Compound, Symmetry, System, Method, Remark, Result
tetragonal dimagnesium titanate, -, "vanadium on the Mg site (6-fold site), 1 out of 8", vdW-DF, -, cell spin magnetic moment 3 μB; largest local spin magnetic moment μ_spin 2.283 μB
MoOCl3 (molybdenum trichloride oxide), "P21/c, no. 14", "neutral V(Cl) (site 2 of 3), 40-atom simulation cell", LDA, -, cell spin magnetic moment 7 μB; largest local spin magnetic moment μ_spin 0.785 μB
cubic trihafnium tetranitride, "I-43d, no. 220", "Cr(Hf), 1 out of 12", r²SCAN+rVV10, -, cell spin magnetic moment 2 μB; largest local spin magnetic moment μ_spin 2.032 μB
hexagonal Gd2O3, P-3m1, "N substituting for O (6-fold site), 1 in 18", GGA-PBEsol, doubtful, cell spin magnetic moment 83 μB; largest local spin magnetic moment μ_spin 6.838 μB
CsB3H8, Cmcm, "neutral B vacancy (3-fold site), 72-atom cell", MS0, -, cell spin magnetic moment 1 μB; largest local spin magnetic moment μ_spin 0.199 μB
BaUSi2O8, "Cmcm, no. 63", "neutral V(O) (site 3 of 5), 24-atom simulation cell", GGA-PBEsol, -, cell spin magnetic moment 2 μB
beta-RbCO2, -, "F(O) (site 1 of 2), 1 out of 16", GGA-PBEsol, -, cell spin magnetic moment 1 μB; largest local spin magnetic moment μ_spin 0.140 μB
VB2F8, "C2/m, no. 12", "neutral B(i), 33-atom simulation cell", r²SCAN+D3(BJ), -, cell spin magnetic moment 10 μB; largest local spin magnetic moment μ_spin 2.511 μB
rock-salt nickel monoxide, -, "Au(Ni), Au doping level: 3.7%", r²SCAN+rVV10, not the ground state, cell spin magnetic moment 51 μB; largest local spin magnetic moment μ_spin 1.702 μB
KNbO3, P4mm, "Ni substituting for Nb, 25% Ni", BEEF-vdW, -, cell spin magnetic moment 0.907 μB; largest local spin magnetic moment μ_spin 0.089 μB
wurtzite zinc telluride, -, "Cr(Zn), 1 out of 18", GGA-PBEsol, -, cell spin magnetic moment 4 μB; largest local spin magnetic moment μ_spin 3.613 μB
ordered MgGa0.5Al1.5O4, "R3m, no. 160", "neutral Mg(Al), 56-atom simulation cell", r²SCAN, -, cell spin magnetic moment 1 μB; largest local spin magnetic moment μ_spin 0.175 μB
grossite CA2, -, "Cu(Al) (site 2 of 2), 1 out of 16", GGA-PBEsol, -, cell spin magnetic moment 2 μB; largest local spin magnetic moment μ_spin 0.882 μB
UAsTe, "P4/nmm, no. 129", "Se(Te), 1 out of 8", HSE, -, cell spin magnetic moment 19.78 μB; largest local spin magnetic moment μ_spin 2.671 μB
InGaAlP3, P1, "neutral P interstitial, 24-atom cell", r²SCAN, "doubtful: the moment doesn't fit the electron count, so bands are partly filled on this k-mesh", cell spin magnetic moment 0.777 μB; largest local spin magnetic moment μ_spin 0.146 μB
PdSeO3 (palladium(II) selenite), -, "H(O) (3-fold site) in a sheet, 1 out of 18", GGA-PBEsol, doubtful, cell spin magnetic moment 0.333 μB; largest local spin magnetic moment μ_spin 0.081 μB
K2NaCrF6, "Fm-3m, no. 225", "Sn(Cr), 1 out of 4", r²SCAN, -, cell spin magnetic moment 10 μB; largest local spin magnetic moment μ_spin 2.547 μB
NaYP2S6, "P-1, no. 2", "neutral V(P) (site 1 of 2), 40-atom simulation cell", GGA-PBEsol, -, cell spin magnetic moment 1 μB; largest local spin magnetic moment μ_spin 0.181 μB
N2S3Cl2 (chlorothiodithiazyl chloride), -, "Br(S) (site 3 of 3) in a sheet, 1 out of 15", r²SCAN, -, cell spin magnetic moment 1 μB; largest local spin magnetic moment μ_spin 0.164 μB
CTAS (Ca3Al3Si2TaO14), -, "Ge(Al), 1 out of 9", r²SCAN+rVV10, -, cell spin magnetic moment 1 μB; largest local spin magnetic moment μ_spin 0.190 μB
Ta2Mo2Se5Te3, P3m1, "neutral Ta-on-Mo antisite (next to 6 Se), 36-atom cell", r²SCAN+rVV10, doubtful, cell spin magnetic moment 4.825 μB
ordered GeS1.5Se0.5, "Cm, no. 8", "I(Se), I doping level: 16.7%", LDA, "doubtful: the moment doesn't fit the electron count, so bands are partly filled on this k-mesh", cell spin magnetic moment 0.561 μB; largest local spin magnetic moment μ_spin 0.106 μB
BeCd3Te4, "I-42m, no. 121", "Au(Cd) (site 1 of 2), 1 out of 15", MS2, doubtful, cell spin magnetic moment 0.287 μB; largest local spin magnetic moment μ_spin 0.049 μB
Cd8SeTe7, P3m1, "Bi substituting for Te (site 1 of 7), 1 in 21", r²SCAN0, doubtful, cell spin magnetic moment 0.000 μB; largest local spin magnetic moment μ_spin 0.000 μB
MgHfTi2O7, C2, "Cl substituting for O (site 1 of 4), 1 in 21", GGA-PBEsol, -, cell spin magnetic moment 1 μB; largest local spin magnetic moment μ_spin 0.362 μB
Gd3YO6, "R-3, no. 148", "Ti(Y) (site 2 of 2), 1 out of 4", PBEsol+SOC, doubtful, cell spin magnetic moment 82.45 μB; largest local spin magnetic moment μ_spin 6.716 μB; magnitude of the largest atomic orbital magnetic moment 0.045 μB
Ga4PAs3, P3m1, "neutral As vacancy (site 2 of 6), 48-atom cell", r²SCAN+D3(BJ)-ATM, doubtful, cell spin magnetic moment 1 μB; largest local spin magnetic moment μ_spin 0.110 μB
pseudobrookite-type magnesium dititanate, -, "Ta(Ti), 1 out of 12", optPBE-vdW, "doubtful: the moment doesn't fit the electron count, so bands are partly filled on this k-mesh", cell spin magnetic moment 0.689 μB; largest local spin magnetic moment μ_spin 0.097 μB
Ga2S2Te, "I41md, no. 109", "Br(Te), 1 out of 6", r²SCAN, -, cell spin magnetic moment 1 μB; largest local spin magnetic moment μ_spin 0.136 μB
stannite Cu2CdGeTe4, -, "Y(Cd), 1 out of 4", TASK, "doubtful: the moment doesn't fit the electron count, so bands are partly filled on this k-mesh", cell spin magnetic moment 0.588 μB; largest local spin magnetic moment μ_spin 0.080 μB
NaCoNi2O6, "C2/m, no. 12", "F(O) (site 1 of 2), 1 out of 30", r²SCAN, -, cell spin magnetic moment 1 μB; largest local spin magnetic moment μ_spin 0.593 μB
YSc4InN6, Pm, "neutral Sc vacancy (site 4 of 4), 24-atom cell", PBEsol+SOC, "doubtful: the moment doesn't fit the electron count, so bands are partly filled on this k-mesh", cell spin magnetic moment 0.754 μB; largest local spin magnetic moment μ_spin 0.235 μB; magnitude of the largest atomic orbital magnetic moment 0.001 μB